Simulation summary

1. HfTi2N3 [C2/m]: r²SCAN formation enthalpy -1.9 eV atom⁻¹
2. LaAc₂GaN₃ [P2₁]: PBEsol cell volume per atom 19 Å³ per atom
3. Pa3Pt [Pnma], (110) surface: r²SCAN surface energy γ 1.4 J/m2
4. LiSc₃S₄ (011̄8) surface [R3̄m]: r²SCAN E_vac − EF 3.1 eV
5. TiNi₆Pt₄ZnAl₈ (0001) surface [P6̄m2]: r²SCAN (remark: on the Ni side of (0001), next to Al and Ni) energy of dissociatively adsorbed CH₄ with adjacent fragments, using the r²SCAN functional 0.67 eV
6. Pb₁₅ZnS₃₂ [C2]: HSE06 formation enthalpy -0.3 eV atom⁻¹
7. Bi₂GeTeO₈ [C2]: r²SCAN formation enthalpy -1.4 eV atom⁻¹
8. β-TeO₃ (011̄2) surface: r²SCAN surface energy γ 1.4 J/m2
9. La₅Ge₃ (111̄) surface [C2/m]: r²SCAN E_vac − EF 2.5 eV
10. Tl₄WTeO₁₂ [P321]: HSE06 computed E_gap 1.7 eV
11. PdTi₃₉N₄₀ [I4]: r²SCAN cell volume per atom 10 Å³ per atom
12. MgHfZr₄N₆ [Cmmm]: r²SCAN bulk modulus B 251 GPa
13. NaAlTe₂ [I4̄2d]: HSE06 computed direct gap Eg^dir 3.09 eV, bandgap calculated with spin–orbit coupling (SOC) 2.91 eV
14. CsAlW₂O₈ [Cmcm]: r²SCAN net magnetization 0.0 μB per atom
15. LiTaW3S8 [P63/mmc]: r²SCAN formation enthalpy -1.1 eV atom⁻¹
16. Sr₁₆Ge₃As₂Te₇ (101̄) surface [P1]: r2SCAN+rVV10 (remark: may be polar) surface energy γ 0.7 J/m2
17. MgCdSe₂ [P4̄m2]: r²SCAN cell volume per atom 27 Å³ per atom
18. BeSiB₂N₄ [Pmn2₁]: r²SCAN modulus of elasticity in shear 262 GPa, Young modulus 611 GPa
19. K₇NaSn₈O₁₂ (0001) surface [R32]: r²SCAN surface energy γ 0.3 J/m2
20. Y₄AgGe₂Si₃ [R3̄m], neutral Y vacancy defect, Y-rich: r²SCAN ΔEf 3.7 eV
21. AgNiO₂ [C2/m]: r²SCAN percentage of total facet area from the dominant form in the equilibrium morphology 65 %
22. InAlSi₂Se₆ [I4/mcm]: HSE06 computed E_gap 1.7 eV
23. Y4ThN5 [C2/m]: r²SCAN crystal density 7.16 g/cm^3, E_compound − E_competing phases 7 meV atom⁻¹, atomisation energy per atom 6.55 eV atom⁻¹, DOS at EF 0.16 per eV per atom
24. RbSrBi [P4/nmm]: r2SCAN+rVV10 modulus of elasticity in shear 7 GPa, Young modulus 19 GPa
25. BaRhPdBi₂ [P2₁/m]: r2SCAN+rVV10 crystal density 10.05 g/cm^3, E_compound − E_competing phases -1 meV atom⁻¹, atomisation energy per atom 4.14 eV atom⁻¹, DOS at EF 0.61 per eV per atom
26. Ni2Zn14Si17P31 [P2]: r²SCAN (remark: the magnetic order is undecided) largest local moment 0.35 μ_B, magnetization 0.00 T, energetic preference for ferromagnetism over the lowest-lying alternative ordering -1 meV per magnetic atom
27. Pd₂Se₃ [Pmmn]: r2SCAN+rVV10 cell volume per atom 24 Å³ per atom
28. NaSrGaTeO₆ [I4̄]: r²SCAN cell volume per atom 12 Å³ per atom
29. PdSiSe (010) surface [Pca2₁], slab: large: the study of adsorption in HSE06 (starting from r2SCAN+rVV10's structures) ΔE_ads(CO) at the HSE06 level -0.52 eV
30. BeAl2O4 [Imma]: HSE06 computed direct gap Eg^dir 6.67 eV; vs measured: BeAl2O4 (Pnma): band gap 9.0 eV (approximate value)
31. PbThI₆ [P3̄1c]: r2SCAN+rVV10 bulk modulus B 10 GPa
32. Ni14Pd2B [I4/mmm]: r²SCAN cell volume per atom 11 Å³ per atom